Computed values

formula  space group  system  functional  remark  result  lab value
Pd7Al3  P-1  -  r2SCAN  -  density of states within about 0.4 eV of the Fermi level 0.293 states/eV per atom  -
cubic BaMoO3  -  -  HSE06  -  density of states within about 0.4 eV of the Fermi level 0.302 states/eV per atom  -
Pt2NiAl3  P-4m2  -  HSE06  -  density of states within about 0.4 eV of the Fermi level 0.366 states/eV per atom  -
TaWC  P-3m1  -  HSE12s  -  density of states within about 0.4 eV of the Fermi level 0.291 states/eV per atom  -
HfFeB4  Cmmm  -  r2SCAN+rVV10  -  density of states within about 0.4 eV of the Fermi level 0.307 states/eV per atom  -
YAu8Al2  C2/m  -  HSE06  -  density of states within about 0.4 eV of the Fermi level 0.228 states/eV per atom  -
ZrMn2Pd9  P4/mmm  Zn_Pd defect (site 4 of 4), 1 of 18 replaced  PBEsol  -  density of states within about 0.4 eV of the Fermi level 0.580 states/eV per atom; spin polarisation near the Fermi level 22.37 %; net spin moment of the cell 16.54 μB; largest spin moment on one atom 3.893 μB  -
zirconium triselenide (ZrSe3)  -  freestanding sheet  LDA  -  density of states within about 0.4 eV of the Fermi level 0.160 states/eV per atom  -
La2Ni2Zn  C2/m  -  OFR2  -  density of states within about 0.4 eV of the Fermi level 0.793 states/eV per atom  -
Ni3Fe  P4/mmm  Li_Ni defect (next to 12 Ni), 1 of 24 replaced  r2SCAN+rVV10  -  density of states within about 0.4 eV of the Fermi level 0.845 states/eV per atom; spin polarisation near the Fermi level -66.60 %; net spin moment of the cell 38.5 μB; largest spin moment on one atom 2.984 μB  -
Ru2Rh3CoAl6  Fmmm  Ga_Al defect (next to 4 Rh and 4 Ru), 1 of 12 replaced  r2SCAN  doubtful  density of states within about 0.4 eV of the Fermi level 0.257 states/eV per atom  -
ZrSn3S5Te3  P3m1  I_S defect (site 1 of 5), 1 of 15 replaced  LDA  -  density of states within about 0.4 eV of the Fermi level 0.295 states/eV per atom  -
Au7Sb3  P-1  neutral Au-on-Sb antisite (10-fold site), 30-atom cell  HSE06  -  density of states within about 0.4 eV of the Fermi level 0.319 states/eV per atom  -
BaMg4GeSi2  P4/mmm  neutral v_Ba defect, supercell size: 32 atoms  LDA  -  density of states within about 0.4 eV of the Fermi level 0.230 states/eV per atom  -
TaPt2SSe5  Cm  neutral v_Pt defect (next to 1 S and 5 Se), supercell size: 36 atoms  HSE06+D3(BJ)  -  density of states within about 0.4 eV of the Fermi level 0.165 states/eV per atom  -
Ti2InN MAX phase  -  Er_Ti defect, 1 of 16 replaced  PBEsol  -  density of states within about 0.4 eV of the Fermi level 0.672 states/eV per atom; spin polarisation near the Fermi level -23.11 %; net spin moment of the cell 2.304 μB; largest spin moment on one atom 2.515 μB  -
LaCoZn  P31m  -  PBEsol  -  density of states within about 0.4 eV of the Fermi level 0.783 states/eV per atom  -
Ti2WCu  P4/mmm  neutral W-on-Ti antisite, 32-atom cell  PBEsol  -  density of states within about 0.4 eV of the Fermi level 0.966 states/eV per atom  -
Ra2VNbO6  I4/mmm  -  r2SCAN  not the ground state  density of states within about 0.4 eV of the Fermi level 0.296 states/eV per atom; spin polarisation near the Fermi level 99.95 %; largest spin moment on one atom 1.790 μB  -
RuCo2CuAl4  R-3m  -  optB86b-vdW  -  density of states within about 0.4 eV of the Fermi level 0.554 states/eV per atom  -
Al4N2PAs  R3m  neutral P_As defect, supercell size: 32 atoms  PBEsol  -  density of states within about 0.4 eV of the Fermi level 0.120 states/eV per atom  -
Zr3GeN  Cmcm  Hf_Zr defect (14-fold site), 1 of 18 replaced  HSE06  -  density of states within about 0.4 eV of the Fermi level 0.349 states/eV per atom  -
Sc4CSe3  Cmmm  neutral v_Sc defect (12-fold site), supercell size: 32 atoms  r2SCAN+SOC  -  density of states within about 0.4 eV of the Fermi level 0.323 states/eV per atom  -
Fe5Si3  P6_3/mcm  -  BLYP  -  density of states within about 0.4 eV of the Fermi level 0.922 states/eV per atom; spin polarisation near the Fermi level -36.72 %; largest spin moment on one atom 1.745 μB  ordered moment = 1.55 μB (D8_8 (Mn5Si3 type), for Fe, 0 K, 6g site)
ScRh2Pt  P4/mmm  Ag substituting for Rh, 25% Ag  LDA+SOC  -  density of states within about 0.4 eV of the Fermi level 0.835 states/eV per atom  -
MgLaZn2In  I-4m2  neutral La_In defect, supercell size: 25 atoms  rMS-RPBEl  -  density of states within about 0.4 eV of the Fermi level 0.522 states/eV per atom  -
YScGe2  Pmc2_1  -  r2SCAN  -  density of states within about 0.4 eV of the Fermi level 0.459 states/eV per atom  -
NbWAlC  P-3m1  Ge_Al defect, 1 of 8 replaced  HSE06  -  density of states within about 0.4 eV of the Fermi level 0.344 states/eV per atom  -
Ca2Au3Sn2  C2/m  neutral Ca-on-Sn antisite (13-fold site), 42-atom cell  PBEsol  -  density of states within about 0.4 eV of the Fermi level 0.320 states/eV per atom  -
MgCr5Se8  F-43m  -  optB88-vdW  doubtful: the average over energy may be far from the value at the Fermi level itself, and can even change the other way  density of states within about 0.4 eV of the Fermi level 0.304 states/eV per atom  -
LaNiBi  P6_3/mmc  P_Bi defect, 1 of 12 replaced  r2SCAN  -  density of states within about 0.4 eV of the Fermi level 0.485 states/eV per atom  -
MgCu8In3  Cm  Cd_In defect (next to 12 Cu, 1 In and 3 Mg), 1 of 9 replaced  PBEsol  -  density of states within about 0.4 eV of the Fermi level 0.363 states/eV per atom  -